Computed values

Crystal & Space group & Case & Functional & Remark & Result \\
\hline
FeCoPtNi & P2/m, #10 & +2% equibiaxial strain in (100) & WC & - & mean density of states in a window of roughly ±0.2 eV centred on E$_F$ 0.860 states/eV per atom; mean Fermi velocity ⟨v$_F$⟩ 3.294 10⁵ m/s; near-E$_F$ spin polarization -53.18 %; largest on-site spin moment 2.912 μB \\
MoRuCoAl & Pmmm, #47 & - & DFT (LDA) & - & lowest ω$_{opt}$(Γ) (< 0 if imaginary) 105.8 cm-1 \\
SrGe$_2$Te$_3$ & P$\bar{3}$m1, #164 & - & hybrid DFT (HSE06) & - & theoretical smallest direct gap 1.587 eV; hole conductivity effective mass (directional harmonic mean) 0.515 m_e; Voigt–Reuss–Hill shear modulus 32.10 GPa; Young's modulus (Voigt–Reuss–Hill average) 77.91 GPa; single-crystal elastic constant C11 83.69 GPa; single-crystal elastic constant C12 16.44 GPa \\
MnFe$_6$Ge$_6$ & Immm, #71 & - & MACE-MPA-0 (machine-learned potential) & - & ΔH$_f$ -0.1 eV per atom \\
CaCdCu$_4$O$_6$ & Pmm2, #25 & - & rMS-RPBEl & - & theoretical band gap 0.0 eV \\
Fe3Pt12Al & P4/mmm & - & DFT (r2SCAN) & not the ground state & net magnetic moment μ 0.9 μB/atom \\
Ti4Rh4AsP3 & P-43m & - & DFT (LDA) & - & median optical excitation energy 3.384 eV \\
Al$_2$InGaSe$_2$S$_2$ & Cm, #8 & ordered Cm structure with 67% unlike-atom pairs & HSE06+D3 & - & volume per atom 26 Å3/atom \\
Mg5TeSe4 & Immm & +2% biaxial strain in the (100) plane, other dimensions held & B3PW91 & - & theoretical band gap 1.9 eV \\
Rb$_2$Ag$_3$CrO$_4$ & Ibam, #72 & - & PBE+U & - & volume per atom 21 Å3/atom \\
TaRh$_2$ & Cmcm, #63 & - & DFT (r2SCAN) & - & ΔH$_f$ -0.6 eV per atom \\
InYAl$_2$N$_4$ & P3m1, #156 & - & mBJ & - & theoretical band gap 2.4 eV \\